Simulation summary

ordered Sn0.25Si0.75O2 (space group Cmmm, no. 65) by DFT (LDA) -> volume 8.7 Å³/atom